First-principles data

| crystal | space group | case | functional | remark | result |
|---|---|---|---|---|---|
| oxidation of the Ge–S bond in the GeS$_{2}$ cluster model GeH$_{2}$(OH)-SGeH$_{3}$ by H$_{2}$O$_{2}$ in aqueous solution | - | 3 additional explicit water molecules, 1 M etchant, stepwise oxidation | PBE0-D3(BJ)/SMD//B3LYP-D4 | this method missed its lab check; the change with temperature is unreliable; B3LYP-D4 and ωB97M-V disagree, so the saddle may be misplaced | log10 of the Eyring rate constant per bond (s⁻¹) at 80 °C and 1 M etchant -7.8 |
| amorphous indium-gallium oxide (1:1 In:Ga) | - | O atom (bonded to 2 In and 1 Ga; 3.80 Å from the defect) at an O vacancy holding one H (charge +1; as H on metal; the missing O was bonded to 2 In and 2 Ga; nearest metals Ga at 2.1 Å, In at 2.2 Å, Ga at 2.4 Å, In at 2.9 Å and In at 3.4 Å) | HSE06 on r²SCAN geometries | such values missed their lab check; a learned potential made the glass; the structure isn't a minimum in HSE06 | ¹⁷O quadrupole coupling constant (C_Q) 5.91 MHz |
| CoSi | P2$_{1}$3, #198 | V_Co–S complex, S coordination: 3 Co + 5 Si | DFT-r2SCAN | - | minimum S-Co distance 2.15 Å; minimum S-Si distance 2.23 Å; off-center displacement of S from the vacancy at the nearest ideal Co site 0.69 Å |
| transition state of the gas-phase protolysis Mo(N(CH3)2)4 + CH3CH(CH3)OH → Mo(CH3CH(CH3)O)(N(CH3)2)3 + HN(CH3)2 | - | on the singlet potential energy surface | ωB97X-D3(BJ) | - | imaginary frequency magnitude 840 1/cm; Hirshfeld charge of the first reactant fragment 0.15 e |